Task: estimate the PET-OMat-S (machine-learned potential) result for Y3AlN4 (space group Pm-3m) (remark: doubtful: the cell and its end members may not have kept one structure).
Answer: enthalpy of mixing ΔH_mix from the Fm-3m end members YN and AlN 284.1 meV/atom